Calculated properties

Calculations on a vertical LaOBr/BiTeI heterostructure of monolayers with r²SCAN+rVV10 yield a binding energy of 9.74 meV/Å², a spacing of 3.61 Å and an interface dipole of -0.0282 eV.

With r²SCAN+rVV10, we obtain for P63mc CdSe(11-20) on P63mc MgTe(10-10) a work of separation of 0.457 J/m², a shortest distance across of 2.56 Å and an interface dipole of -0.191 eV.

Calculations on the interface of Ge with GeSn (Sn content 12.5%), (110) orientation, at the in-plane lattice constant of Si0.1875Ge0.8125 with HSE06 with spin–orbit coupling yield an electron barrier from the first layer into the second of -0.220 eV, a hole barrier from the first layer into the second of -0.273 eV, a calculated first layer's gap of 0.662 eV and a calculated second layer's gap of 0.170 eV.

With r²SCAN+rVV10, we obtain for Fm-3m PbTe(111) on F-43m GaAs(111)B, fit 2 a work of separation of 0.916 J/m², a shortest distance across of 2.70 Å and an interface dipole of -1.37 eV.

Calculations on P4/nmm ZrSiSe (001)/I-42m Cu2CdGeTe4 (110) with r²SCAN+rVV10 with HSE06 band edges (remark: this method failed a lab check: a barrier's change between two metals on one substrate) yield an electron barrier of 0.283 eV and a hole barrier of 0.242 eV.

Calculations on the interface of SrSnO3 with LaScO3, (001) orientation, at the in-plane lattice constant of LaScO3 with a dielectric-dependent hybrid with spin–orbit coupling (remark: this method failed a lab check: barrier for electrons) yield an electron barrier from the first layer into the second of 2.50 eV.

Calculations on R-3m NaN3 (11-20) covered by P6_3/mmc MnSb (10-10) with r²SCAN+rVV10 yield a shortest distance across of 2.13 Å and an interface dipole of 2.42 eV.

Calculations on the (110) surface of Zn8TeSe7 in F-43m with r2SCAN meta-GGA yield a surface energy of 0.39 J/m².

Calculations on R-3m BaTiF6 (10-10) covered by P4/nmm ZrSiSe (001) with r²SCAN+rVV10 yield a shortest distance across of 2.73 Å and an interface dipole of 0.220 eV.

With r²SCAN+rVV10, we obtain for Pnma BiCuS2 (001) covered by P6_3/mmc AlTi4N3 (0001) (remark: this method failed a lab check: work of separation) a work of separation of 3.38 J/m².

With r2SCAN meta-GGA, we obtain for CaPt4Ga2 in P4_2/mnm a density of 13.24 g/cm³, an energy above competing phases of 29 meV/atom, a cohesive energy of 5.18 eV/atom and a states at Fermi level of 0.37 per eV per atom.

Calculations on R-3m La2GeI2 (0001) covered by P-6m2 LiPd (0001) with r²SCAN+rVV10 yield a shortest distance across of 2.95 Å and an interface dipole of 0.601 eV.

Calculations on P6_3mc InN (10-10) covered by Fm-3m ThN (100) with r²SCAN+rVV10 (remark: this method failed a lab check: work of separation) yield a work of separation of 2.68 J/m².

Calculations on R-3m MgAl2Se4(0001) on R-3m SrZrN2(10-14) with r²SCAN+rVV10 with HSE06 band edges yield a valence offset (film less substrate) of -1.50 eV and a conduction offset (film less substrate) of -0.685 eV.

Calculations on F-43m YPtSb (110) covered by Fm-3m Mg2Ge (110) with r²SCAN+rVV10 yield a work of separation of 1.84 J/m², a shortest distance across of 2.64 Å and an interface dipole of -0.0811 eV.

Calculations on Fm-3m TiN(100) on Pm-3m Na3OCl(100) with r²SCAN+rVV10 (remark: this method failed a lab check: work of separation) yield a work of separation of 1.66 J/m².